Simulation summary

trigonal Hf2MoCN2 in P3m1, no. 156, -1% isotropic strain within the (0001) plane | PET-OMat-S (machine-learned potential) | energy relative to the unstrained cell 3.166 meV/atom | mean in-plane stress, positive in tension -4.344 GPa
wurtzite BeS | SevenNet-0 (machine-learned potential) | elastic constant C44 43.87 GPa
trigonal GaAl2 in P-3m1, no. 164, +1.2% isotropic strain within the (0001) plane | PET-OMat-S (machine-learned potential) | volume 17.3 Å³/atom
SnV3O4F6 in Fm-3m | PBE+U | formation energy -2.52 eV/atom
hexagonal Hf4AlN3 in P63/mmc, no. 194, -0.5% isotropic strain within the (0001) plane | PET-OMAD-S (machine-learned potential) | energy relative to the unstrained cell 0.697 meV/atom | mean in-plane stress, positive in tension -1.691 GPa
tetragonal RuFe2Pt in P4/mmm, no. 123, +1% isotropic strain within the (001) plane | PET-OMat-S (machine-learned potential) | energy relative to the unstrained cell 1.440 meV/atom | mean in-plane stress, positive in tension 1.721 GPa
rhombohedral Na2MgC2O6 in R-3, no. 148, under 2.5 GPa pressure | r2SCAN (remark: doubtful) | hole mass (harmonic mean over directions) 6.306 m_e
trigonal Au2CuSn3 in P-3m1, no. 164 | MACE-MPA-0 (machine-learned potential) | formation energy -0.14 eV/atom